a Si dangling bond (backed by three O) near the interface of nitrided SiO2 on Si(110), 6.1 Å into the amorphous SiO2 from interface 1 / HSE06 hybrid DFT (remark: one site in one model; this method missed its lab check) / mass-weighted distortion ΔQ (+1/0): 3.6 amu^½ Å
SiOCH, modeled as methylated amorphous SiO<sub>2</sub> with 2.8 Si-CH<sub>3</sub> and 1.4 OH per nm², reaction O-H* + Ru(chd)(CO)3 → O-Ru(CO)3(chd·H)* (Ru(chd)(CO)3 = tricarbonyl(1,3-cyclohexadiene)ruthenium), in-plane cell area 1.45 nm² / rev-vdW-DF2//r²SCAN+rVV10 (remark: not checked against measurements; one patch of a glass that a learned potential made; the slab may have a lower form) / E(adsorbed products) − E(separated reactants): -0.31 eV
gaseous Ru(chd), name: (1,3-cyclohexadiene)ruthenium / ωB97M-V without VV10//ωB97X-D3(BJ) / dipole moment: 2.26 D
Sr and Ge co-doped wurtzite AlN (8.33% and 8.33% of cation sites, respectively), zero stress, one Al<sub>40</sub>Sr<sub>4</sub>Ge<sub>4</sub>N<sub>48</sub> special quasirandom structure (SQS) / r²SCAN+rVV10 / effective coordination number around N: 3.7 / d<sub>mean</sub>(N), bond length: 1.901 Å
substrate-free ultrathin film of anatase-type TiO<sub>2</sub> (parent space group I41/amd, (001) orientation, 6 cation layers), 2×2 slab, coverage of 3 H<sub>2</sub>O per 57 Å² on each face / one-shot HSE06 on r²SCAN+rVV10 orbitals and geometries (remark: not checked against measurements; sensitive to the arrangement of H; one-shot gaps come out too wide in this compound; the k-mesh can miss a band edge) / electron affinity averaged over both surfaces: 3.71 eV / calculated E<sub>g</sub> (counting any surface states): 4.09 eV
gas-phase dissociative electron attachment e⁻ + GaMe(CF3) → Ga(CF3)⁻ + CH3 / PBE0-D3(BJ)//ωB97X-D3(BJ) (remark: not checked against measurements) / thermochemical threshold E<sub>th</sub>(0 K): 0.71 eV
gas-phase dissociation AlH2(NHMe) → AlH(NHMe) + H / CCSD(T)//ωB97X-D3(BJ) (remark: not checked against measurements) / bond dissociation energy at 0 K: 3.65 eV
aqueous-phase complexation reaction Zr(OH)<sub>4</sub>(H<sub>2</sub>O)<sub>2</sub> + C<sub>2</sub>F<sub>3</sub>O<sub>2</sub>⁻ + H⁺ ⇌ Zr(C<sub>2</sub>F<sub>3</sub>O<sub>2</sub>)(OH)<sub>3</sub>(H<sub>2</sub>O)<sub>2</sub> + H<sub>2</sub>O, ligand, in any protonation state: trifluoroacetate / PBE0-D3(BJ)/SMD//B3LYP-D4 with 12 explicit outer waters (remark: not checked against measurements, and ωB97M-V/SMD's mean absolute error on binding constants is 1.8 log units) / common logarithm of the reaction equilibrium constant at 25 °C: 6.6